cubic CdNiS₂ (Fd3̄m) by PET-OMat-S (machine-learned potential) → lowest zone-center optical phonon frequency (negative if imaginary) 49.03 cm⁻¹
tetragonal VNbO₄ (I4̄m2) by r2SCAN → magnetic moment per atom 0.33 μB per atom
orthorhombic Pb₃ZrTi₂O₉ (Cmm2), +3.6% uniaxial strain along [010] by PBE → total energy per atom referenced to zero strain 7.071 meV per atom, uniaxial stress σ (positive in tension) 4.745 GPa
Tl5AlBi6 (I4/mmm) by PBEsol (remark: doubtful) → N(E) within ~0.4 eV of EF 0.543 states/eV per atom
rhombohedral WMoS₄ (R3m), +3% uniaxial strain along [1-100], other dimensions held by MACE-MPA-0+D3(BJ) (machine-learned potential) → total energy per atom referenced to zero strain 13.24 meV per atom, uniaxial stress σ (positive in tension) 7.751 GPa
orthorhombic MgGa₂GeN₄ (Pmm2) by PBEsol+D3 (remark: without LO-TO splitting) → highest optical phonon frequency at Γ 756 cm⁻¹
InGaSSe, 2D sheet, +1% uniaxial strain along a shortest lattice vector by PBE (remark: doubtful) → ionization potential 5.95 eV
orthorhombic NiAuSn₈ (C222), -1.2% biaxial strain in the (100) plane by PBEsol → N(E) within ~0.2 eV of EF 0.380 states/eV per atom, total energy per atom referenced to zero strain 2.680 meV per atom, mean in-plane normal stress in the tension-positive convention -1.475 GPa
trigonal CaCdPt₅Zn₅ (P3m1), on the lattice of CaCdNi5Zn5 by PBEsol → N(E) within ~0.4 eV of EF 0.376 states/eV per atom
cubic NaCsGeF₆ (F4̄3m), on the lattice of NaTlGeF6 by HSE06@PBE → theoretical direct band gap 8.265 eV
monoclinic Ni₂GeSi (P2₁) by PBE (remark: doubtful: it includes the strain energy of another functional's geometry) → E_f -0.24 eV atom⁻¹
hexagonal AlWN₂ (P6̄m2), on the lattice of VWN2 by LDA → N(E) within ~0.4 eV of EF 0.343 states/eV per atom